Computed values

## a-In-Zn-O (cation ratio In:Zn = 2:1), O atom (neighbours Zn at 1.97 Å (which has 4 O), In at 2.02 Å (5 O), Zn at 2.04 Å (5 O); 3.74 Å from the defect) at an O vacancy (charge 0; the missing O was bonded to 1 In and 3 Zn; nearest metals Zn at 1.9 Å, In at 2.2 Å, Zn at 2.3 Å, Zn at 2.3 Å and In at 3.3 Å)
LAK with a full core hole on r2SCAN geometries results
remark: such values missed their lab check; a learned potential made the glass; includes a lasting rearrangement of the glass
chemical shift of the O K absorption edge onset vs. the same atom with the defect absent: -0.57 eV
O K-edge XAS centroid shift vs. the same atom in the defect-free structure: -0.18 eV

## a-In-Ga-O (cation ratio In:Ga = 1:5), O atom (of those within 4 Å) whose 1s level changes most at an O vacancy (charge 0)
r2SCAN with half a core hole results
remark: such values missed their lab check; a learned potential made the glass; some sites include a lasting rearrangement of the glass
site-matched ΔE_0 of the O K edge onset relative to the pristine host, averaged over 4 sites bonded to 2 Ga: -0.97 eV
site-matched ΔE_0 of the O K edge onset relative to the pristine host, averaged over 15 sites bonded to 3 Ga: -0.42 eV
mean change in the oxygen K-edge X-ray absorption onset energy of the same atom on introducing the defect (11 sites coordinated to 1 In and 2 Ga): -0.37 eV
change in centroid energy of an atom's O K-edge absorption on introducing the defect, average of 32 sites: -0.10 eV
shift in the centre of gravity of the O K-edge absorption with respect to the same atom in the absence of the defect, minimum across 32 sites: -0.70 eV
shift in the centre of gravity of the O K-edge absorption with respect to the same atom in the absence of the defect, maximum across 32 sites: 0.50 eV

## a-In-Ga-O (cation ratio In:Ga = 3:1), O atom (neighbours Ga at 1.91 Å (which has 5 O), In at 2.07 Å (5 O), In at 2.17 Å (5 O); 2.17 Å from the defect) at an O vacancy (charge 0; the missing O was bonded to 3 In and 1 Ga; nearest metals In at 1.8 Å, In at 2.0 Å, Ga at 2.1 Å, In at 2.7 Å and Ga at 3.7 Å)
r2SCAN with half a core hole results
remark: such values missed their lab check; a learned potential made the glass; it may ionize in a larger cell
chemical shift of the O K absorption edge onset vs. the same atom with the defect absent: -0.29 eV
O K-edge XAS centroid shift vs. the same atom in the defect-free structure: -0.45 eV

## amorphous Ga-Zn oxide (Ga:Zn = 2:1), O atom (neighbours Ga at 1.84 Å (which has 4 O), Ga at 1.87 Å (5 O), Zn at 2.08 Å (4 O), Zn at 2.17 Å (5 O); 2.47 Å from the defect) at an O vacancy (charge +2; the missing O was bonded to 3 Ga; nearest metals Ga at 2.4 Å, Ga at 2.5 Å, Ga at 2.6 Å, Ga at 2.8 Å and Zn at 3.0 Å)
r2SCAN with a full core hole results
remark: such values missed their lab check; a learned potential made the glass; includes a lasting rearrangement of the glass
chemical shift of the O K absorption edge onset vs. the same atom with the defect absent: 0.28 eV
O K-edge XAS centroid shift vs. the same atom in the defect-free structure: -0.19 eV

## a-InGaZnO4, O atom (neighbours Ga at 1.87 Å (which has 4 O), Zn at 1.95 Å (4 O), Zn at 2.24 Å (5 O), In at 2.26 Å (6 O); 2.58 Å from the defect) at an O vacancy (charge +2; the missing O was bonded to 1 In, 1 Ga and 2 Zn; nearest metals Zn at 2.2 Å, Zn at 2.4 Å, Ga at 2.5 Å, In at 2.6 Å and Ga at 3.5 Å)
LAK with a full core hole on r2SCAN geometries results
remark: such values missed their lab check; a learned potential made the glass
chemical shift of the O K absorption edge onset vs. the same atom with the defect absent: -0.39 eV
O K-edge XAS centroid shift vs. the same atom in the defect-free structure: -0.12 eV

## amorphous In-Ga-Zn oxide (In:Ga:Zn = 4:2:3), O atom (neighbours Ga at 1.87 Å (which has 5 O), Zn at 1.97 Å (4 O), In at 2.11 Å (6 O); 3.07 Å from the defect) at an O vacancy (charge 0; the missing O was bonded to 1 In, 1 Ga and 1 Zn; nearest metals In at 1.4 Å, Zn at 1.9 Å, Zn at 2.7 Å, Ga at 3.1 Å and In at 3.4 Å)
LAK with a full core hole on r2SCAN geometries results
remark: such values missed their lab check; a learned potential made the glass
chemical shift of the O K absorption edge onset vs. the same atom with the defect absent: -0.24 eV
O K-edge XAS centroid shift vs. the same atom in the defect-free structure: 0.17 eV

## a-Ga-Zn-O (cation ratio Ga:Zn = 1:1), O atom (of a hydroxyl; neighbours Ga at 1.88 Å (which has 4 O), Zn at 2.00 Å (5 O); H at 0.966 Å; 0.97 Å from the defect) at interstitial H (charge +1; as a hydroxyl; nearest metals Ga at 2.4 Å, Zn at 2.4 Å, Ga at 3.0 Å, Zn at 3.1 Å and Zn at 3.5 Å)
r2SCAN with a full core hole results
remark: such values missed their lab check; a learned potential made the glass
chemical shift of the O K absorption edge onset vs. the same atom with the defect absent: 0.69 eV
O K-edge XAS centroid shift vs. the same atom in the defect-free structure: 0.73 eV

## a-In-Zn-O (cation ratio In:Zn = 1:5), O atom (of a hydroxyl; neighbours Zn at 1.99 Å (which has 4 O), Zn at 2.00 Å (4 O), Zn at 2.08 Å (4 O); H at 0.977 Å; 0.98 Å from the defect) at interstitial H (charge +1; as a hydroxyl; nearest metals Zn at 2.5 Å, Zn at 2.5 Å, Zn at 2.5 Å, Zn at 2.6 Å and Zn at 2.7 Å)
LAK with a full core hole on r2SCAN geometries results
remark: such values missed their lab check; a learned potential made the glass
chemical shift of the O K absorption edge onset vs. the same atom with the defect absent: 2.28 eV
O K-edge XAS centroid shift vs. the same atom in the defect-free structure: 1.04 eV

## amorphous In-Zn oxide (In:Zn = 1:3), O atom (of a hydroxyl; neighbours Zn at 2.01 Å (which has 4 O), Zn at 2.01 Å (5 O), Zn at 2.04 Å (4 O); H at 0.971 Å; 0.97 Å from the defect) at interstitial H (charge +1; as a hydroxyl; nearest metals Zn at 2.2 Å, Zn at 2.3 Å, Zn at 2.5 Å, Zn at 2.7 Å and Zn at 2.7 Å)
LAK with a full core hole on r2SCAN geometries results
remark: such values missed their lab check; a learned potential made the glass
chemical shift of the O K absorption edge onset vs. the same atom with the defect absent: 1.74 eV
O K-edge XAS centroid shift vs. the same atom in the defect-free structure: 0.82 eV

## amorphous In-Ga oxide (In:Ga = 1:2), O atom (neighbours Ga at 1.86 Å (which has 4 O), In at 2.02 Å (4 O), In at 2.34 Å (5 O); 1.7 Å from the defect) at an O vacancy (charge +2; the missing O was bonded to 2 In and 1 Ga; nearest metals In at 1.6 Å, Ga at 2.6 Å, In at 2.6 Å, Ga at 3.1 Å and Ga at 3.6 Å)
LAK with a full core hole on r2SCAN geometries results
remark: such values missed their lab check; a learned potential made the glass; includes a lasting rearrangement of the glass
chemical shift of the O K absorption edge onset vs. the same atom with the defect absent: 0.35 eV
O K-edge XAS centroid shift vs. the same atom in the defect-free structure: 0.30 eV

## amorphous In-Ga-Zn oxide (In:Ga:Zn = 2:3:1), O atom (neighbours Ga at 1.81 Å (which has 4 O), Ga at 1.87 Å (4 O), Zn at 1.92 Å (4 O); 2.65 Å from the defect) at an O vacancy (charge 0; the missing O was bonded to 1 In, 2 Ga and 1 Zn; nearest metals In at 1.6 Å, Ga at 1.7 Å, Ga at 2.3 Å, Zn at 2.8 Å and Ga at 3.4 Å)
LAK with a full core hole on r2SCAN geometries results
remark: such values missed their lab check; a learned potential made the glass
chemical shift of the O K absorption edge onset vs. the same atom with the defect absent: -0.46 eV
O K-edge XAS centroid shift vs. the same atom in the defect-free structure: 0.10 eV

## a-In–Ga–Zn–O with cation ratio In:Ga:Zn = 5:1:6, O atom (neighbours Ga at 1.85 Å (which has 4 O), Zn at 2.10 Å (4 O), Zn at 2.11 Å (4 O), In at 2.48 Å (6 O); 1.64 Å from the defect) at an O vacancy (charge +2; the missing O was bonded to 1 In, 1 Ga and 2 Zn; nearest metals Zn at 1.9 Å, Zn at 2.2 Å, Ga at 2.4 Å, In at 2.6 Å and Zn at 3.1 Å)
r2SCAN with half a core hole results
remark: such values missed their lab check; a learned potential made the glass
chemical shift of the O K absorption edge onset vs. the same atom with the defect absent: -0.49 eV
O K-edge XAS centroid shift vs. the same atom in the defect-free structure: -0.45 eV